## diamond-cubic germanium, substitutional nitrogen next to a fluorine interstitial defect, experimental lattice constant, charge state 0, C1 symmetry (close to Cs)
r²SCAN results
remark: the structure may be metastable in r2SCAN
average N–Ge bond length (3 bonds of the defect N, 64-site supercell, single k-point): 1.950 Å
d(F–Ge) at the defect (64-atom host supercell, 1 k-point): 1.792 Å
total spin magnetic moment: 0 μB